Formula, Symmetry, Case, Theory, Remark, Result, observed
Cr2Se5Si, "P-1, no. 2", -, r²SCAN+rVV10, the magnetic order is undecided, magnetic moment 0.75 μB per atom, -
Cu2HfO5, "P21, no. 4", -, DFT-r2SCAN, -, heat of formation -1.68 eV/atom, -
Br6CaCd2, "P-31m, no. 162", -, DFT-r2SCAN, -, elastic shear modulus 12 GPa; Young's modulus (Y) 33 GPa, -
Li3Sc5Si16W12, "P1, no. 1", -, DFT-PBEsol, -, elastic shear modulus 106 GPa; Young's modulus (Y) 265 GPa, -
CsInTe2, "C2/c, no. 15", -, r²SCAN+rVV10, -, D_calc 4.87 g/cm3; E_compound − E_competing phases -66 meV/atom; cohesive energy of the solid 3.02 eV/atom, -
Ba2FP, "Pnma, no. 62", -, DFT-r2SCAN, -, magnetic moment 0.00 μB per atom, -
CCuF6, "P21, no. 4", -, r²SCAN+rVV10, -, largest atomic magnetic moment 0.74 μB; saturation magnetization 0.00 T; energy advantage of parallel spin alignment over the best alternative arrangement -28 meV per magnetic atom, -
NaCu2ScF8, I422, -, r²SCAN+U, -, heat of formation -2.88 eV/atom, -
InOs3Ta2, "P-3m1, no. 164", -, DFT-r2SCAN, -, elastic shear modulus 51 GPa; Young's modulus (Y) 144 GPa, -
Cu3O12PrScTc3, "R-3, no. 148", -, r²SCAN+U+rVV10, -, average volume per atom 10.8 Å3/atom, -
Ca3P2, "P-3m1, no. 164", -, DFT-r2SCAN, -, heat of formation -1.32 eV/atom, "Ca3P2 (phase not stated): formation enthalpy -506 kJ/mol, or -1.05 eV/atom (single crystal, 298 K)"
Be3P2, "P42/nmc, no. 137", -, DFT-r2SCAN, -, D_calc 2.24 g/cm3; E_compound − E_competing phases -91 meV/atom; cohesive energy of the solid 3.96 eV/atom, "Be3P2 (cubic, Ia-3): density 2.24 g/cm³ (298 K)"
O9SrV4, "P4/n, no. 85", -, r²SCAN+U, the magnetic order is undecided, magnetic moment 0.00 μB per atom, -
FeLa2S4, "I-42d, no. 122", -, r²SCAN+rVV10, -, magnetic moment 0.00 μB per atom, -
Al3Ge3Ni, "R3m, no. 160", -, DFT-r2SCAN, -, average volume per atom 18.7 Å3/atom, -
MoSe3Y, "C2/m, no. 12", -, r²SCAN+rVV10, -, average volume per atom 21.7 Å3/atom, -
cristobalite-type BO4P, -, -, DFT-HSE06, -, calculated band-gap energy 9.52 eV, -
BPS4, "I-4, no. 82", -, DFT-r2SCAN, -, D_calc 2.46 g/cm3; E_compound − E_competing phases 22 meV/atom; cohesive energy of the solid 3.91 eV/atom, "BPS4 (α, orthorhombic, I222): density 1.98 g/cm³ (experimental, not X-ray)"
Heusler Ru2MnGa, Fm-3m, (100) surface, DFT-r2SCAN, -, surface formation energy 2.61 J/m², -
ScWAs3, I4/mmm, -, r²SCAN+rVV10, -, heat of formation -0.40 eV/atom, -
NO5ScY2Zr, "P21, no. 4", -, DFT-r2SCAN, -, calculated band-gap energy 3.33 eV, -
V2O5, P21/m, -, r²SCAN+U+rVV10, -, elastic shear modulus 27 GPa; Young's modulus (Y) 67 GPa, -
Li2N2V, "P42/nmc, no. 137", (103) surface plane, DFT-r2SCAN, -, surface formation energy 0.68 J/m², -
Ni3AgAs3, Pm, -, r²SCAN+rVV10, -, magnetic moment 0.00 μB per atom, -